La2RhGa4Ge2 (I4/mmm)
functional: PBEsol
formation enthalpy: -0.71 eV per atom

Ba<sub>2</sub>IrCuGa<sub>4</sub> (Amm2, orthorhombic)
functional: r2SCAN
formation enthalpy: -0.50 eV per atom